DFT results

* trigonal Ti2Zr2S7Se (P3m1): HSE06+D3(BJ) calculated band gap 0.6 eV
* triclinic C5H5NSe3 (P-1), in the C5H5NTe3 lattice: HISS calculated band gap 1.7 eV
* triclinic C22H18O2 (P-1), pressurized to 4 GPa: DFT (LDA) calculated band gap 1.7 eV
* IrCoNi2Al4 (Fmmm): PBEsol+DMFT calculated band gap 0.0 eV
* 3R-AgGaO2: hybrid DFT (HSE06) calculated band gap 2.0 eV; vs experimental value: band gap = 2.4 eV (α)
* VSnS3Se (Ima2), +1% biaxial strain in the (001) plane: hybrid DFT (HSE06) calculated band gap 0.0 eV
* TiTaRe2Mo2 (Imm2), at 20 GPa: DFT (LDA) calculated band gap 0.0 eV
* trigonal Rh5PtNi4 (P3m1), uniaxial strain ∥ [0001]: -2.4%: DFT (PBEsol) calculated band gap 0.0 eV
* SiO2 (P6322), -1.6% uniaxial strain along [11-20]: DFT (PBEsol) calculated band gap 5.5 eV; vs experimental value: unstrained SiO2 (phase not stated): band gap = 8.8 eV
* monoclinic HfZr3S3Se5 (Cm), pressurized to 2 GPa: GFN1-xTB (tight binding) (remark: doubtful: it relaxed to a cell whose proportions differ from the given one's by over 8%) calculated band gap 0.1 eV
* tetragonal Zr8Fe2InGa5 (I4/mmm): DFT (r2SCAN) calculated band gap 0.0 eV
* tetragonal CaInZnSi2 (I-4m2): hybrid DFT (HSE06) calculated band gap 0.0 eV
* C5H8NO3PS (P21/c), at 3 GPa: TASK calculated band gap 3.2 eV
* stannite-type Cu2CdSnTe4, uniaxial strain ∥ [110]: +1%: Hartree-Fock (remark: doubtful) calculated band gap 6.1 eV
* monoclinic HfPt2Se4Te2 (Cm), under biaxial strain of +2% in the (001) plane, other dimensions fixed: SCAN+rVV10 calculated band gap 0.2 eV
* trigonal In6GaAlN8 (P3m1): HSE06@PBE calculated band gap 1.3 eV